{"compound": "tetragonal Ir5Pt", "space_group": "#123", "method": "r2SCAN meta-GGA", "phonon-limited resistivity at 300 K [μΩ cm]": 7.7}
{"compound": "orthorhombic ZrTaW2Si2", "space_group": "#42", "method": "r2SCAN meta-GGA", "phonon-limited resistivity at 300 K [μΩ cm]": 54.5}
{"compound": "cubic Ir3Ru", "space_group": "#221", "method": "GGA-PBEsol", "phonon-limited resistivity at 300 K [μΩ cm]": 5.2}
{"compound": "Sc3Si2", "space_group": "P4/mbm", "method": "GGA-PBEsol", "phonon-limited resistivity at 300 K [μΩ cm]": 58.7}
{"compound": "hexagonal YCuAl", "space_group": "#189", "method": "GGA-PBEsol", "phonon-limited resistivity at 300 K [μΩ cm]": 26.1}
{"compound": "orthorhombic IrPtSi2", "space_group": "#31", "method": "GGA-PBEsol", "phonon-limited resistivity at 300 K [μΩ cm]": 26.2}
{"compound": "hexagonal Ti3AsN2", "space_group": "#194", "method": "GGA-PBEsol", "phonon-limited resistivity at 300 K [μΩ cm]": 40.3}
{"compound": "cubic Sc2AgSn", "space_group": "#225", "method": "GGA-PBEsol", "remark": "doubtful: two programs disagree under PBEsol", "phonon-limited resistivity at 300 K [μΩ cm]": 95.2}
{"compound": "rhombohedral SrNiCuZn", "space_group": "#160", "method": "r2SCAN meta-GGA", "phonon-limited resistivity at 300 K [μΩ cm]": 11.9}
{"compound": "tetragonal Sc4ZrO4", "space_group": "#87", "method": "r2SCAN meta-GGA", "phonon-limited resistivity at 300 K [μΩ cm]": 53.9}
{"compound": "rhombohedral Nb3Mo3IrAl", "space_group": "#146", "method": "GGA-PBEsol", "remark": "doubtful", "phonon-limited resistivity at 300 K [μΩ cm]": 225.0}
{"compound": "orthorhombic Al5Si", "space_group": "#65", "method": "r2SCAN meta-GGA", "phonon-limited resistivity at 300 K [μΩ cm]": 4.7}
{"compound": "hexagonal TaSn", "space_group": "#191", "method": "r2SCAN meta-GGA", "phonon-limited resistivity at 300 K [μΩ cm]": 33.5}
{"compound": "CaGeN", "space_group": "P4/nmm", "method": "GGA-PBEsol", "phonon-limited resistivity at 300 K [μΩ cm]": 18.4}
{"compound": "Ca4MgAg", "space_group": "P4/mmm", "method": "GGA-PBEsol", "phonon-limited resistivity at 300 K [μΩ cm]": 14.2}
{"compound": "Zr3IrRhNiAl3", "space_group": "P-6", "method": "GGA-PBEsol", "phonon-limited resistivity at 300 K [μΩ cm]": 50.5}